Simulation summary

A vacant N site paired with a Mn atom occupying a Ga lattice site (VN–MnGa) in hexagonal GaN (charge +2, spin 3/2, about Cs symmetry, nucleus: Ga with 4 N at 1.93 to 1.98 Å, 3.08 Å from the atom with the most spin, mean of 2 alike) was studied in r2SCAN on HSE06 geometries (remark: may be spin-contaminated; the isotropic part lacks core polarization; in a test radical the isotropic part was over 25% off the all-electron value), where its Fermi contact term for ⁶⁹Ga equals 17.1 MHz and its dipolar hyperfine coupling T(⁶⁹Ga) (A∥ = A_iso + 2T) equals 1.43 MHz.